Q: What does DFT-r2SCAN give for a (1 1 0)-oriented surface of orthorhombic Au1 C1 Zr3 (Cmcm) (9.7 Å thick film)?
A: The DOS near E$_F$ (about ±0.2 eV) is 0.658 states/eV per atom.

Task: estimate the HISS result for a (0 1 0)-oriented surface of monoclinic Fe3 Si4 (C2/m) (9.0 Å thick film).
Answer: DOS near E$_F$ (about ±0.2 eV) 0.181 states/eV per atom, spin polarization P close to the Fermi level 23.81 % and largest atomic spin magnetic moment 2.882 μB

Q: What does r2SCAN+SOC give for a (0 1 0)-oriented surface of orthorhombic Ga4 La1 Sc2 (Immm) (8.3 Å thick film)?
A: The DOS near E$_F$ (about ±0.2 eV) is 0.839 states/eV per atom.

Q: What does HSEsol give for tetragonal Mg2 Sr1 Zn2 (I4/mmm)?
A: The DOS near E$_F$ (about ±0.2 eV) is 0.519 states/eV per atom.